formula	space group	method	result
Cu2Te (cuprous telluride)	P21/c	r²SCAN+D3(BJ)	G_VRH 26.69 GPa; VRH-averaged elastic modulus E 72.01 GPa; relative total energy (C2/m phase taken as zero) 53.42 meV per atom; Hill-averaged Poisson ratio 0.349; isotropic aggregate VP 3.753 km/s; transverse acoustic velocity vT in polycrystalline form 1.807 km/s
Zr2V2SiGe	I4mm	PET-OMat-S (machine-learned potential)	G_VRH 73.52 GPa; VRH-averaged elastic modulus E 189.2 GPa; c11 194.3 GPa; c12 152.5 GPa; c13 87.90 GPa; c33 288.6 GPa
BiAsTe3	C2/m	PET-OMAD-S+D3(BJ) (machine-learned potential)	G_VRH 19.62 GPa; VRH-averaged elastic modulus E 51.79 GPa; Hill-averaged Poisson ratio 0.320
Ag6BiPS6	R3	PET-OMAD-S (machine-learned potential)	G_VRH 7.81 GPa; VRH-averaged elastic modulus E 21.96 GPa; c11 56.98 GPa; c12 39.34 GPa; c13 26.81 GPa; c33 53.00 GPa
BiNi2GaO6	R3	r²SCAN	G_VRH 71.46 GPa; VRH-averaged elastic modulus E 187.8 GPa; c11 311.5 GPa; c12 152.4 GPa; c13 111.7 GPa; c33 198.0 GPa
Ta3Ni5	Cmmm	PET-OMat-S (machine-learned potential)	G_VRH 64.59 GPa; VRH-averaged elastic modulus E 175.2 GPa; Hill-averaged Poisson ratio 0.357; isotropic aggregate VP 4.736 km/s; transverse acoustic velocity vT in polycrystalline form 2.236 km/s; elastic Debye temperature θD 315.1 K
BaSrSb2O6	Cm	MACE-MPA-0 (machine-learned potential)	G_VRH 35.98 GPa; VRH-averaged elastic modulus E 97.35 GPa; Hill-averaged Poisson ratio 0.353; isotropic aggregate VP 5.103 km/s; transverse acoustic velocity vT in polycrystalline form 2.432 km/s; elastic Debye temperature θD 327.3 K
Mg2Be3Se4Te	Imm2	MACE-MPA-0 (machine-learned potential)	G_VRH 26.94 GPa; VRH-averaged elastic modulus E 70.61 GPa; Hill-averaged Poisson ratio 0.310; isotropic aggregate VP 5.010 km/s; transverse acoustic velocity vT in polycrystalline form 2.626 km/s; elastic Debye temperature θD 311.8 K